First-principles data

- Mo3Pd [Pm-3n, no. 223]: HISS lowest optical phonon frequency at Γ (imaginary shown as negative) 99.36 1/cm